Simulation summary

transition-state theory on HSE06-D3(BJ)//r²SCAN+rVV10 with a CCSD(T) cluster correction predicts that the etch step (*O)2SiF2 + CHF3(g) → (*O)SiF3 + *OCHF2 (CHF3 breaking the Si-O back bond; once the site has reacted with 1 HF) on amorphous SiO2 with 4.1 F per nm² (at the Si that starts bonded to F at 1.56, F at 1.57, O at 1.60 and O at 1.60 Å, whose 1.60 Å bond breaks, 1.45 nm² cell) (remark: r2SCAN+rVV10 missed its lab check on barriers; one patch of a glass that a learned potential made; one site of one small amorphous model; the surface is metastable, as it has a lower form) has a common logarithm of the rate in s⁻¹ per empty site for crossing the barrier from the gas at 1 Torr and 25 °C of -42.0, a common logarithm of the rate in s⁻¹ per empty site for crossing the barrier from the gas at 1 Torr and 250 °C of -23.4, a common logarithm of the rate in s⁻¹ per empty site for crossing the barrier from the gas at 1 Torr and 600 °C of -13.3, a log10(k/s⁻¹) for barrier crossing from the adsorbed state at 25 °C of -34.9, a log10(k/s⁻¹) for barrier crossing from the adsorbed state at 250 °C of -14.8 and a log10(k/s⁻¹) for barrier crossing from the adsorbed state at 600 °C of -4.0.